First-principles data

- 4H-silicon carbide, under biaxial strain of -1.2% in the (0001) plane: EDIP (force field) lowest Γ-point phonon frequency excluding acoustic modes (imaginary reported as negative) 206.8 cm⁻¹